monoclinic hafnia [P21/c, No. 14], Be_Hf, charge -1, spin 1/2, about C1 symmetry, nucleus: Hf with 7 O at 2.03 to 2.24 Å, 2.24 Å from the atom with the most spin / r2SCAN on HSE06 geometries (remark: this charge is never the stable one; the isotropic part lacks core polarization) / isotropic ¹⁷⁷Hf hyperfine coupling a -10.9 MHz / axial ¹⁷⁷Hf hyperfine coupling b (A∥ = a + 2b) -0.67 MHz
amorphous phase of In-Ga-Zn-O with 5:1:6 cation stoichiometry, O atom (bonded to 2 In and 2 Ga; 3.89 Å from the defect) at an O vacancy (charge +2; the missing O was bonded to 2 In and 2 Zn; nearest metals Zn at 2.1 Å, In at 2.2 Å, In at 2.6 Å, Zn at 2.8 Å and Zn at 3.1 Å) / r²SCAN (remark: such values missed their lab check; a learned potential made the glass) / quadrupole coupling C_Q of ¹⁷O 2.73 MHz / field-gradient asymmetry η 0.16
Mo(CO)6 on the hydroxylated (111) surface of cubic bixbyite In2O3, 3.4 bridging OH nm⁻², adsorbed as the whole molecule, 0.56 per square nanometre / RPBE-D3//r2SCAN+rVV10 (remark: not checked against measurements) / adsorption energy (negative if bound) -0.34 eV
(101) surface of α-cristobalite SiO2 with 4.9 Q³ silanols per nm², reaction O-Pd(acac)* + H2 → O-PdH* + Hacac (co-reactant's ligand exchange; following O-H* + Pd(acac)2 → O-Pd(acac)* + Hacac; the grafted Pd is bonded to one O and one OH of the surface), lateral cell size 1.63 nm² / r2SCAN+rVV10 / H-O distance at the transition state (a bond that the reaction forms) 2.23 Å / Pd-H distance at the transition state (a bond that the reaction forms) 1.94 Å / H-H distance at the transition state (a bond that the reaction breaks) 0.78 Å / Pd-O distance at the transition state (a bond that the reaction breaks, shorter of two) 1.94 Å / Pd-O distance at the transition state (a bond that the reaction breaks, longer of two) 2.45 Å
CH3NH* dissociating to CH3* + NH* on Mo/Si-terminated tetragonal MoSi2 (110) / RPBE//rev-vdW-DF2 (remark: not checked against measurements) / reaction energy (each species adsorbed separately) -0.37 eV
wurtzite InN [P63mc], B on In's site, charge +1, 1 unpaired electron, B relaxed off the site, no free-carrier scattering, 1e20 defects/cm³ / HSE06 (partly with r2SCAN force constants) + T-matrix and Boltzmann transport (remark: the same calculation in r2SCAN missed its lab check on dopants that give free carriers; leaves out scattering by the defect's spin or reorientation; from a small supercell, whose images affect the defect strongly) / mean phonon-defect scattering rate from the mass change alone (0.5 THz) 0.014 ns⁻¹ / mean phonon-defect scattering rate from the mass change alone (1 THz) 0.21 ns⁻¹ / mean phonon-defect scattering rate from the mass change alone (1.5 THz) 0.96 ns⁻¹ / mean phonon-defect scattering rate from the mass change alone (2 THz) 2.7 ns⁻¹ / mean phonon-defect scattering rate from the mass change alone (3 THz) 18 ns⁻¹ / mean phonon-defect scattering rate from the mass change alone (4 THz) 47 ns⁻¹
Th diffusion along the Σ3(111)[1-10] symmetric tilt GB in fcc Ir / RPBE (remark: the same calculation in r2SCAN missed its lab check) / segregation energy from its most stable site in bulk Ir (negative if bound) -0.18 eV
amorphous In-Zn oxide (In:Zn = 1:1), O atom (bonded to 3 In; to 4 In without the defect; 2.03 Å from the defect) at an O vacancy holding two H (charge 0; as two H on metals; the missing O was bonded to 3 In; nearest metals In at 1.9 Å, In at 2.3 Å, In at 2.4 Å, Zn at 3.2 Å and Zn at 3.3 Å) / LAK on r2SCAN geometries (remark: such values missed their lab check; a learned potential made the glass; includes a lasting rearrangement of the glass) / quadrupole coupling C_Q of ¹⁷O 5.67 MHz